Calculated properties

otherwise bare NiSi(010) slab (Pnma, with b the smallest lattice parameter) carrying 0.9 F adatoms per nm², surface area of 1.13 nm² per cell by r2SCAN+rVV10 (remark: a rebuilt layer, which a real surface needn't reach; the starting surface has a lower form) -> mean Bader charge (added F bonded to 1 Si) -0.89 e, mean F-Si bond length (added F bonded to 1 Si) 1.609 Å
clean Cu(110) surface after uptake of 22.3 F atoms/nm², surface area of 0.72 nm² per cell by r2SCAN+rVV10 (remark: a rebuilt layer, which a real surface needn't reach) -> mean Bader charge (added F bonded to 3 Cu) -0.72 e, mean F-Cu bond length (added F bonded to 3 Cu) 2.067 Å